First-principles data

formula	space group	system	functional	remark	result
AlSb	F-43m	O on Sb's site, charge +1, O relaxed off the site	r2SCAN + T-matrix	not checked against measurements; the defect's scattering is probably a little low; a charged defect's resonance can depend on the cell's size	lowest resonant phonon-scattering frequency, sharp or broad, from the scattering phase shifts 3.1 THz
a-GaZnO (Ga:Zn = 5:1)	-	O atom (bonded to 3 Ga at 1.88 to 2.00 Å), defect-free, quenched sample 8	LAK on r2SCAN geometries	such values missed their lab check; a learned potential made the glass	oxygen-17 quadrupolar coupling C_Q 4.65 MHz
copper–ligand dissociation step Cu(CH3NC(CH2)NCH3)* → Cu* + CH3NC(CH2)NCH3* on the Al/Cu-terminated θ-CuAl2(101) slab	-	-	harmonic transition-state theory on RPBE//rev-vdW-DF2	the saddle has no imaginary mode on a rigid slab	log₁₀ of the forward rate constant kf (s⁻¹) at 200 °C 7.7; log₁₀ of the forward rate constant kf (s⁻¹) at 300 °C 8.6; log₁₀ of the forward rate constant kf (s⁻¹) at 400 °C 9.3; log10 of the reverse reaction rate per site in s⁻¹ at unit coverages and 300 °C 6.8
gaseous GeH3Br	-	name: bromogermane	binary-encounter-Bethe (BEB) theory on G0W0 levels//ωB97X-D3(BJ)	this method missed its lab check	total electron ionization (EI) cross-section maximum 9.15 Å²
unmodified copper (110)	-	ordered monolayer of the thiol C4H10S (R-SH → RS* + ½ H2, R = butyl), 5.58 molecules per nm², 1 per cell	optB88-vdW on rev-vdW-DF2 geometries	not checked against measurements; without the metal adatoms that real thiolates bind; a thicker slab binds a little more weakly	grafting energy per molecule from the vapour onto the ungrafted surface (favourable when negative) -1.89 eV
gaseous SnF4(py)	-	name: tetrafluoro(pyridine)tin	G0W0@ωB97X-D3(BJ)//ωB97X-D3(BJ)	not checked against measurements	negative of the energy of occupied level 20 relative to vacuum, counted from the highest, degenerate levels grouped 26.7 eV; negative of the energy of occupied level 21 relative to vacuum, counted from the highest, degenerate levels grouped 30.9 eV; negative of the energy of occupied level 22 relative to vacuum, counted from the highest, degenerate levels grouped 35.0 eV; negative of the energy of occupied level 23 relative to vacuum, counted from the highest, degenerate levels grouped 35.7 eV
N_O near the a-SiO2/a-InGaZnO4 interface	-	3.0 Å into the amorphous InGaZnO4 from interface 1	HISS	one site in one model; shallow levels aren't counted; includes a wider rearrangement of the stack; its depth differs with its charge	stable charge state at the a-InGaZnO4 VBM 7 e; stable charge state at the CBM of amorphous InGaZnO4 -1 e
HfZrO4	Pc	Sc-N pair (Sc(Hf)–N(O)), polar orthorhombic phase, Hf and Zr in alternate (001) planes, charge +3, spin 1/2, on the O site with 2 Hf and 1 Zr at a mean 2.11 Å, about C1 symmetry, nucleus: N with 2 O at 1.34 to 1.35 Å, 1 Sc at 2.29 Å and 1 Hf at 2.30 Å, part of the defect and with the most spin	r2SCAN on HSE06 geometries	in a test radical the isotropic part was over 25% off the all-electron value	¹⁴N Fermi contact hyperfine constant 45.3 MHz; ¹⁴N anisotropic hyperfine constant b (A∥ = a + 2b) 34.6 MHz
CoSi	P213	boron trapped by the cobalt vacancy, B next to 3 Co and 4 Si, including the vacancy's formation, B taken from α-rhombohedral B, removed Co referred to the pure element	PBEsol on rescaled r2SCAN geometries	not checked against measurements	solution energy without ZPE correction 3.85 eV
gaseous SiH2Et2	-	name: diethylsilane	binary-encounter-Bethe (BEB) theory on G0W0 levels//ωB97X-D3(BJ)	not checked against measurements	total electron impact ionisation cross-section at 12 eV 0.313 Å²; total electron impact ionisation cross-section at 15 eV 2.04 Å²; total electron impact ionisation cross-section at 20 eV 5.99 Å²; total electron impact ionisation cross-section at 30 eV 11.6 Å²; total electron impact ionisation cross-section at 50 eV 15.7 Å²; total electron impact ionisation cross-section at 70 eV 16.4 Å²
ZrC	Fm-3m	cleavage on the (210) plane, cut between atomic planes 1.05 Å apart, with Zr and C outermost on both sides	r2SCAN meta-GGA	-	unrelaxed E_sep (opening δ = 1.4 Å) 4.102 J/m²; unrelaxed E_sep (opening δ = 1.9 Å) 4.996 J/m²; unrelaxed E_sep (opening δ = 2.6 Å) 5.642 J/m²; unrelaxed E_sep (opening δ = 3.6 Å) 5.977 J/m²; unrelaxed W_sep at large separation 6.100 J/m²
a-InGaO (In:Ga = 1:5)	-	Ga atom (bonded to 4 O at 1.84 to 1.88 Å) (the higher in coupling of 2 such), defect-free, quenched sample 6	r2SCAN with semicore states	such values missed their lab check; a learned potential made the glass	⁷¹Ga QCC (C_Q) 21.1 MHz
HfSiO4	I41/amd	Si-site Gd	r2SCAN meta-GGA	-	Q_Bader(Gd), q = +3 2.10 e; Q_Bader(Gd), q = +2 2.12 e; Q_Bader(Gd), q = +1 2.12 e; Q_Bader(Gd), q = -1 2.11 e
initially unpassivated, dimerized silicon (100) in the buckled p(2×2) structure, after taking up 6.8 HBr per nm² by adsorption	-	removal of one surface atom as SiBr2(g), 1.18 nm² cell	rev-vdW-DF2//r2SCAN+rVV10	not checked against measurements; a rebuilt layer, which a real surface needn't reach; an upper bound	ΔE_removal at the most favorable site found, with any ligands drawn from the surface 1.62 eV
wurtzite ZnO	P63mc	As in an interstitial position, charge +3	r2SCAN + T-matrix	not checked against measurements; the defect's scattering is probably a little low; a charged defect's resonance can depend on the cell's size; its structure depends on the supercell's size	lowest resonant phonon-scattering frequency, sharp or broad, from the scattering phase shifts 1.5 THz
gas-phase proton-transfer reaction WCl6 + HBr → WBrCl5 + HCl	-	-	r2SCAN-D4//ωB97X-D3(BJ)	the same calculation in ωB97M-V missed its lab check on transition metals' reaction enthalpies	enthalpy change of the reaction at 298 K 1.9 kJ mol⁻¹
ferroelectric orthorhombic HfO2	-	Ti-C pair (Ti(Hf)–C(O)), charge +1, spin 1/2, on the O site with 3 Hf at a mean 2.10 Å, about C1 symmetry, nucleus: C with 1 O at 1.41 Å, 1 Ti at 1.94 Å and 1 Hf at 2.28 Å, part of the defect and with the most spin	r2SCAN on HSE06 geometries	this charge is never the stable one; the electron may be partly the host's own; in a test radical the isotropic part was over 25% off the all-electron value	isotropic HFCC for ¹³C 120 MHz; dipolar part of the ¹³C hyperfine interaction, (A∥ − A_iso)/2 57.6 MHz
interstitial H near the interfaces of Hf0.5Zr0.5O2 on an interfacial SiO2 layer on Si(001)	-	0.7 Å into the amorphous SiO2 from interface 2, the first interface of SiO2 with Hf0.5Zr0.5O2, bonded to 1 O at charge +1, bonded to 1 Hf + 1 Zr at charge -1, Fermi level at the VBM of Si, against H2 molecules	HSE06 hybrid DFT	one site in one model; its depth differs with its charge; not checked against measurements	defect formation energy in charge state -1 0.81 eV
WC	P-6m2	Ar in an interstitial position, another low site, Ar takes a site of C and pushes that atom out, Ar next to 6 W and 3 C, host C displaced off the lattice sites, 0.43 Å from the nearest ideal C site	r2SCAN meta-GGA	-	smallest ħω of the three localized Ar modes in a rigid host lattice 29 meV; second-lowest of the three local vibrational mode energies of Ar (host atoms fixed) 53 meV; highest of the three localised-mode energies of argon (frozen host) 65 meV
gaseous Ru(CO)(NH3)	-	name: ammine(carbonyl)ruthenium	binary-encounter-Bethe (BEB) theory on G0W0 levels//ωB97X-D3(BJ)	not checked against measurements	total electron impact ionisation cross-section at 8 eV 0.620 Å²; total electron impact ionisation cross-section at 10 eV 2.12 Å²; total electron impact ionisation cross-section at 12 eV 3.44 Å²; total electron impact ionisation cross-section at 15 eV 5.30 Å²; total electron impact ionisation cross-section at 20 eV 8.20 Å²; total electron impact ionisation cross-section at 30 eV 12.0 Å²
hydroxylated (1-102)-oriented α-Al2O3 slab with 4.1 singly coordinated and 4.1 bridging OH groups per nm²	-	O atom (bonded to C, and to Al of the surface) of intact adsorbed acetylacetone (enol), coverage 0.82 per nm²	HSE06 ΔSCF on r2SCAN+rVV10 geometries	not checked against measurements; at best metastable, as a reacted form is lower	O 1s core-electron binding energy (CEBE) shift referenced to O attached to C in an isolated Hacac molecule 0.03 eV
the reaction (CH3)2NNH2* → N(CH3)2* + NH2* on Rh(111) precovered with 7.9 NH per nm²	-	1.01 nm² cell	rev-vdW-DF2	the layer rearranges into a higher form than its reference, and a lower one may exist	N···N distance in the TS, breaking bond 1.93 Å; TS imaginary mode frequency with a frozen slab (absolute value) 291 cm⁻¹; net Bader charge of the adsorbate at the transition state -0.10 e; ZPE(TS) − ZPE(reactant state) -0.06 eV
NiSi2	Fm-3m	Pt migration by the vacancy mechanism, on Si's site, paired with a vacancy of Si	RPBE on r2SCAN geometries	not checked against measurements; a lower, disordered structure isn't counted; may not be converged with the cell's size	Eb(solute–vacancy), with Eb > 0 for attraction -0.27 eV
c-In2O3	-	Zn-Hf pair (Zn(In)–Hf(In)), charge +1, spin 1/2, on the In site with 6 O at a mean 2.19 Å and the In site with 6 O at a mean 2.19 Å, about C1 symmetry, nucleus: O with 1 Zn at 2.06 Å and 3 In at 2.24 to 2.34 Å, 2.6 Å from the atom with the most spin	HSE06 hybrid DFT	a lower, rearranged state exists	oxygen-17 hyperfine interaction tensor eigenvalue closest to zero 11.8 MHz; ¹⁷O principal hyperfine coupling constant (middle by magnitude) 12.2 MHz; ¹⁷O A-tensor eigenvalue of largest magnitude -155 MHz; core-polarisation term of the isotropic ¹⁷O HFCC 49.0 MHz